low-density amorphous InGaZnO4 (5.53 g/cm³), O atom (bonded to 2 In, 1 Ga and 1 Zn; 3.45 Å from the defect) at interstitial H (charge +1; as a hydroxyl; nearest metals In at 2.7 Å, In at 2.7 Å, Ga at 2.9 Å, In at 3.6 Å and Ga at 4.0 Å) by r²SCAN (remark: such values missed their lab check; a learned potential made the glass) → ¹⁷O C_Q -3.20 MHz, η (EFG) 0.06